DFT results

At the DFT (PBEsol) level, a (101)-oriented surface of BaMn₂Ge₂ [I4/mmm] (d_slab = 3.8 Å) shows a magnetic moment per atom of 1.25 μB/atom.